formula  system  theory  remark  ⁷¹Ga quadrupole coupling C_Q (eQV_zz/h) [MHz]
amorphous InGaZnO4  Ga atom (bonded to 4 O; 3.63 Å from the defect) at interstitial H (charge -1; as H on metal; nearest metals Zn at 1.7 Å, Ga at 1.7 Å, Ga at 3.1 Å, In at 3.4 Å and In at 3.4 Å)  HSE06 on r2SCAN geometries  such values missed their lab check; a learned potential made the glass; usually not the lowest form at this charge; includes a lasting rearrangement of the glass  23.5